crystal; symmetry; case; functional; remark; result
reduced-density amorphous InGaZnO4 (ρ = 5.24 g cm⁻³); -; In atom (bonded to 5 O at 2.08 to 2.22 Å), quenched, defect-free, sample ID 8; r2SCAN meta-GGA; "such values missed their lab check, which had only other elements; a learned potential made the glass"; "quadrupole coupling C_Q of ¹¹⁵In 156 MHz; field-gradient asymmetry η 0.20"
Al-for-N substitution in the TiN(001)/a-Al2O3/TiN(001) stack; -; distance to the outermost electrode plane 1.8 Å, interface 1, neighbours: 1 Al, 5 Ti, sheet density 8.6×10¹³ cm⁻²; HSE06 hybrid DFT; "one site in one model; the defect moves or rebonds away from this site; includes a wider rearrangement of the stack; a hybrid's energy for a metal is a doubtful reference; not checked against measurements"; formation energy at the electrode's Fermi level (against fcc Al and N2 molecules) 5.75 eV
amorphous Al2O3 surface with an OH density of 7.2 nm⁻²; -; "reaction O-H* + MoO2Cl2 → O-MoO2Cl* + HCl at a full inhibitor layer of benzenethiol (bound by PhSH + OH* → C6H5S* + H2O; 2.7 per nm²), less one molecule per cell,, 1.11 nm² supercell, gas pressure 10 Pa"; transition-state theory on rev-vdW-DF2//r2SCAN+rVV10; "not checked against measurements; one patch of a glass that a learned potential made; the slab has a lower form; with estimated vibrations"; log10 of the rate constant of the reaction from the adsorbed state in s⁻¹ (400 °C) 3.2
graphene-adsorbed HCOOH (free-standing sheet, no substrate); -; molecular adsorbate, areal density 0.77 nm⁻²; r2SCAN+rVV10; -; "net Bader charge on the adsorbate -0.02 e; work function change on adsorption 0.00 eV"
gas-phase dissociation GeCl(OMe) → GeCl + OCH3; -; -; ωB97M-V//ωB97X-D3(BJ); not checked against measurements; bond dissociation energy at 0 K 3.87 eV
the reaction SiCl3OC(CH3)(CHC(CH3)(O))* → acac* + SiCl3* on Ru/Si-terminated CsCl-type RuSi(110); -; acac: acetylacetonate; RPBE//rev-vdW-DF2; "a lower, chelated state may have been missed; DFT didn't follow the whole path; the reactant is unbound in this method, so this means little"; activation barrier from the adsorbed reactant 1.19 eV
amorphous Si3N4 with 4.3 NH2 and 4.3 NH per nm²; -; reaction MoF6 → MoF5* + F* (opening one of the surface's Si-N bonds), 1.16 nm² cell; r2SCAN+rVV10; "one patch of a glass that a learned potential made; the slab has a lower form"; "Mo-N distance at the transition state (a bond that the reaction forms) 2.09 Å; F-Si distance at the transition state (a bond that the reaction forms) 2.17 Å; Mo-F distance at the transition state (a bond that the reaction breaks) 2.04 Å; N-Si distance at the transition state (a bond that the reaction breaks) 1.86 Å; lower bound on the transition state's imaginary frequency 114 cm-1"
AgPd5P; P4/mmm; -; GGA-PBEsol; not checked against measurements; "ballistic conductance per area (across the (001) plane) 0.597 ×10¹⁵ S/m²; ballistic conductance per area (across the (100) plane) 0.630 ×10¹⁵ S/m²; ballistic conductance per area (across the (110) plane) 0.660 ×10¹⁵ S/m²; ballistic conductance per area (across the (101) plane) 0.632 ×10¹⁵ S/m²; ballistic conductance per area (across the (111) plane) 0.642 ×10¹⁵ S/m²; ballistic conductance per area (mean over all planes) 0.627 ×10¹⁵ S/m²"
amorphous SiO2 surface with an OH density of 4.1 nm⁻²; -; "reaction O-H* + RuCp2 → O-Ru(C5H5)* + CpH (RuCp2 = bis(cyclopentadienyl)ruthenium) at a full inhibitor layer of butylphosphonic acid (bound by BuPO3H2 + OH* → PC4H10O3* + H2O; 3.4 per nm²), less one molecule per cell,, slab cell with a surface area of 1.45 nm²"; rev-vdW-DF2//r2SCAN+rVV10; "not checked against measurements; one patch of a glass that a learned potential made; the separated products may be too high; the slab has a lower form"; reaction energy (from the separated reactants to the separated products) 2.04 eV
amorphous multicomponent oxide with In, Ga and Zn cations in a mole ratio of 2:3:1; -; "O atom (bonded to 3 Ga; 3.65 Å from the defect) at interstitial H (charge +1; as a hydroxyl; nearest metals Ga at 2.6 Å, Zn at 2.6 Å, Ga at 2.6 Å, Ga at 2.9 Å and Ga at 3.3 Å)"; HSE06 on r2SCAN geometries; "such values missed their lab check; a learned potential made the glass"; quadrupole coupling C_Q of ¹⁷O 6.10 MHz
system of two uncharged Pt atoms in free space; -; collision: head-on, energy: CM frame, electronic state: lowest found; scalar-relativistic Hartree-Fock; "not checked against measurements; lacks spin-orbit coupling, which matters here"; "distance of closest approach (at 1 eV) 2.115 Å; distance of closest approach (at 3 eV) 1.973 Å; distance of closest approach (at 10 eV) 1.756 Å; distance of closest approach (at 30 eV) 1.529 Å; distance of closest approach (at 100 eV) 1.260 Å"
non-crystalline In-Ga oxide of metal composition In:Ga = 3:1; -; "O atom (bonded to 4 In; 3.98 Å from the defect) (the higher in coupling of 2 such) at an O vacancy holding two H (charge +2; as one H on metal and a hydroxyl; the missing O was bonded to 1 In and 2 Ga; nearest metals Ga at 1.7 Å, Ga at 2.2 Å, In at 2.4 Å, In at 3.2 Å and Ga at 3.4 Å)"; r2SCAN meta-GGA; "such values missed their lab check; a learned potential made the glass; includes a lasting rearrangement of the glass"; "quadrupole coupling C_Q of ¹⁷O 2.87 MHz; field-gradient asymmetry η 0.70"
substitutional W on an Ga site near the amorphous HfO2/amorphous InGaZnO4 interface; -; distance from interface 1 into the amorphous InGaZnO4: 2.8 Å; r2SCAN meta-GGA; "one site in one model; shallow levels aren't counted"; stable charge across the gap of amorphous InGaZnO4 3 e
O2 surface species on a Mo5Si3(110) slab with silicon termination; -; -; rev-vdW-DF2; some starts fell apart, so it may be short-lived; "shortest bond from adsorbate O to surface Si 1.71 Å; O-O bond length within the adsorbate 1.52 Å"
decomposition of surface-bound Al(CH3)2F to surface-bound Al(CH3)2 and fluorine adatom on W(110); -; -; harmonic transition-state theory on r2SCAN+rVV10//rev-vdW-DF2; the same calculation in rev-vdW-DF2 missed its lab check on barriers; "log10 of the backward rate constant in s⁻¹ (300 °C, per site at unit coverages) 11.0; log10 of the reaction probability per collision from the gas (300 °C) 0.0"
ferroelectric TaLiO3; -; Cu_Li center; G0W0@r2SCAN + r2SCAN relaxation energies; "less sure for a partly filled d or f shell; the host's gap is unsure; not converged with the cell's size; not checked against measurements"; transition level above valence band (+1/0) 3.81 eV
the gas-phase silylation Ti(N(CH3)2)3Cp + SiH4 → Ti(N(CH3)2)3(SiH3) + CpH; -; -; transition-state theory with Eckart tunneling on ωB97M-V//ωB97X-D3(BJ); not checked against measurements; "log10 of the reaction probability per collision (100 °C, high-pressure limit) -38.7; log10 of the reaction probability per collision (200 °C, high-pressure limit) -31.5; log10 of the reaction probability per collision (300 °C, high-pressure limit) -26.7; log10 of the reaction probability per collision (400 °C, high-pressure limit) -23.4"
heavily hydrogen-doped β-Ga2O3 (C2/m) with dopants occupying 2.78% of the oxygen sites (1.6×10²¹ atoms/cm³); -; charge-neutral periodic doping, site bonded to 3 gallium atoms (1 tetrahedral), cell fixed to the undoped r2SCAN lattice, dopant site symmetry m, no spin-orbit interaction; r2SCAN meta-GGA; "the same calculation in HSE06 missed its lab check; another form is close in energy, and other methods may prefer it"; "rise of the absorption edge (undoped host with as many electrons in rigid bands) 1.370 eV; optical effective mass (undoped host with as many electrons in rigid bands) 0.485 m_e; unscreened plasma energy (undoped host with as many electrons in rigid bands) 2.12 eV"
the aqueous cleavage of the Si-O bond of Si(CH3)2(OH)-OH (a cluster model of a low-k organosilicate) by F⁻; -; 3 further explicit waters, etchant at 1 mol/L, associative path; r2SCAN-D4/SMD//B3LYP-D4; this method missed its lab check; "Gibbs energy barrier at 25 °C (largest rise from the reactants or any minimum reached first) 86.4 kJ/mol; log10 of the Eyring rate per bond in s⁻¹ (25 °C, 1 mol/L of etchant) -2.3"
bare Mo(110) versus amorphous SiO2 with 4.1 OH per nm²; -; "initial uptake of tetrakis(dimethylamido)molybdenum after the inhibitor aniline (100 Pa; a full layer wherever it stays), precursor at 10 Pa"; transition-state theory on r2SCAN+rVV10 (no better than guessing on published processes); "this method missed its lab check on sticking probabilities; first steps on ideal surfaces, not a film's selectivity; one patch of a glass that a learned potential made; the slab has a lower form; this approach missed its lab check on selectivity; uptake on SiO2 may be too high"; "log10 of the uptake rate on Mo(110) over that on SiO2 (150 °C) -20.3; log10 of the uptake rate on Mo(110) over that on SiO2 (250 °C) -18.2; log10 of the uptake rate on Mo(110) over that on SiO2 (350 °C) -16.8"
fcc Au(111) / bcc W(110) junction; -; bottom-up layer order, 14:15 surface-cell ratio, up to 1.3% applied strain, close-packed rows parallel; PBEsol + Landauer transport; "the same calculation in r2SCAN missed its lab check; an idealized interface"; "specific resistance 2.79 fΩ m²; mean electron reflection probability (incident from the lower Au) 70.1 %; mean electron reflection probability (incident from the upper W) 71.6 %; Landauer conductance per area 0.2538 ×10¹⁵ S/m²"
single N-for-O substitution in an amorphous oxide with cation composition In:Ga:Zn = 3:1:2; -; site: O, original bonds: O–In 2.08 Å, O–In 2.09 Å, O–In 2.12 Å; r2SCAN meta-GGA; "a learned potential made the glass; not checked against measurements, and a related check on crystals missed; the RPA puts such levels lower in energy; one site in one model; in a larger cell the conduction band may take its electrons"; transition level below conduction band (+1/-1) 0.41 eV
AlN; P63mc; In on Al's site at the inversion domain boundary of the type IDB* on (10-10), charge 0; HSE06 on r2SCAN geometries; not checked against measurements; "segregation energy (on the site nearest the fault plane, negative if bound) 0.088 eV; segregation energy (on the lowest site near the fault, negative if bound) -0.006 eV"
gas-phase reaction Al(CH2CHCH2)I2 → AlI2 + CH2CHCH2; -; -; r2SCAN-D4//PBE0-D3(BJ); not checked against measurements; reaction enthalpy at 298 K 233.8 kJ/mol
gaseous AlMe(OEt); -; name: ethoxo(methyl)aluminium; PBE0-D3(BJ)//ωB97X-D3(BJ); not checked against measurements; "vertical ionization energy 7.30 eV; adiabatic ionization energy 6.40 eV; vertical electron affinity 0.70 eV; adiabatic electron affinity 1.01 eV; anion vertical detachment energy 1.26 eV"
second transition state in the aqueous cleavage of the Ge-O bond of Ge(OH)3-OH by H3PO4; -; "3 further explicit waters, etchant at 1 mol/L, associative path; at this point: Ge-O breaks"; B3LYP-D4/C-PCM; -; "Ge-O distance (bond to the leaving group) 2.669 Å; magnitude of the imaginary frequency 61 cm-1"
CuO(dmap) adsorbed on Cu(111); -; dmap: 1-dimethylamino-2-propoxide; r2SCAN+rVV10//rev-vdW-DF2; the same calculation in rev-vdW-DF2 missed its lab check; formation energy (against Cu(s), CH4(g), H2O(g), NH3(g) and H2(g)) 4.69 eV
amorphous Ga-Zn oxide (Ga:Zn = 1:5); -; "O atom (bonded to 2 Ga and 1 Zn; 2.81 Å from the defect) at interstitial H (charge -1; as a hydroxyl; nearest metals Zn at 2.5 Å, Zn at 2.6 Å, Zn at 2.7 Å, Zn at 3.0 Å and Zn at 3.0 Å)"; HSE06 on r2SCAN geometries; "such values missed their lab check; a learned potential made the glass; it may ionize in a larger cell; metals trap two of the electrons, and in HSE06 such forms are almost never as stable as charge +1"; quadrupole coupling C_Q of ¹⁷O 5.70 MHz
gas-phase reaction NH2Br → NHBr + H; -; -; a collision-limit estimate on ωB97M(2)//PBE0-D3(BJ); not checked against measurements; "log10 of an upper bound on the high-pressure rate constant in s⁻¹ (200 °C) -26.6; log10 of an upper bound on the high-pressure rate constant in s⁻¹ (300 °C) -19.0; log10 of an upper bound on the high-pressure rate constant in s⁻¹ (400 °C) -13.7"
an isolated pair of neutral B and Ag atoms; -; lowest electronic state found; scalar-relativistic r2SCAN; -; "highest occupied orbital energy (1.5 Å apart) -4.82 eV; highest occupied orbital energy (1.6 Å apart) -4.85 eV; highest occupied orbital energy (1.8 Å apart) -4.88 eV"
bare Ru(0001); -; "C atom (in C4H12N2Ti; bonded to 3 H and N; one of 4 alike) of the adsorbed product of the step Ti(NMe2)3* → Ti(NMe2)2* + NMe2* (earlier: Ti(NMe2)4 dissociates at its bond to NMe2), coverage 0.99 per nm²"; r2SCAN+rVV10; the product may have lower forms; "bond length C-H 1.10 Å; bond length C-N 1.46 Å; height above the adsorbate-free surface's top heavy atom 2.9 Å"
non-crystalline In-Ga oxide of metal composition In:Ga = 1:1; -; "O atom (bonded to 2 In and 1 Ga; 2.73 Å from the defect) at an O vacancy (charge +2; the missing O was bonded to 1 In and 3 Ga; nearest metals In at 2.0 Å, Ga at 2.3 Å, Ga at 2.5 Å, Ga at 2.6 Å and Ga at 2.9 Å)"; r2SCAN meta-GGA; "not checked against measurements; a learned potential made the glass; without the cell's charged background, about 0.2 eV higher per unit of positive charge; with the core hole its sign may differ"; "initial-state O 1s binding-energy shift (relative to its element's mean in the defect-free film) -0.27 eV; initial-state O 1s binding-energy shift (relative to the same atom without the defect) 0.02 eV"